r²SCAN predicts that a gadolinium dopant on a boron site (GdB) in monoclinic Al₇BN₈ (Cm, No. 8) (atomically ordered alloy) (remark: this charge state isn't settled) has a d_min(Gd–N), q = -2 of 2.20 Å and a displacement of Gd from the lattice site in charge state -2 of 0.14 Å.